[hybrid DFT (HSE06)] gallium arsenide, defect pair of a gallium antisite on the arsenic site and hydrogen at an interstitial site, charge 0, spin 1/2, about Cs symmetry, nucleus: As with 4 Ga at 2.44 to 2.47 Å, 3.95 Å from the atom with the most spin, mean of 2 alike (remark: the isotropic part lacks core polarization; in a test radical the isotropic part was over 25% off the all-electron value): isotropic ⁷⁵As hyperfine coupling a = 31.9 MHz, axial ⁷⁵As hyperfine coupling b (A∥ = a + 2b) = 13.6 MHz